rutile SnO2 (space group P42/mnm), Ga on Sn's site next to Ga on Sn's site, charge -1, spin 1/2, about Cs symmetry, nucleus: Sn with 6 O at 2.06 to 2.08 Å, 4.68 Å from the atom with the most spin; PBEsol on HSE06 geometries (remark: the isotropic part lacks core polarization); isotropic ¹¹⁹Sn hyperfine coupling constant A_iso 36.1 MHz; A_dip(¹¹⁹Sn) (A∥ = A_iso + 2A_dip) 0.56 MHz